SiO2 on Si(001) under 1.5% biaxial compression, Si atom (bonded to 3 Si at 2.34 to 2.40 Å; 3.5 Å from the defect's centre; 7.6 Å into the Si from the interface) at a Si vacancy (charge -1; spin moment 1 μB; 7.7 Å into the Si from the interface) in a stack by PBEsol ΔSCF on HSE06 geometries (remark: atoms' shifts narrowly missed their lab check; one small model of the interface; the mean of any spin-split line; the frozen core made Si's shifts 12% too large in test molecules; not converged with the cell's size) -> Si 2p binding energy shift with respect to the average in the interior of defect-free silicon -0.64 eV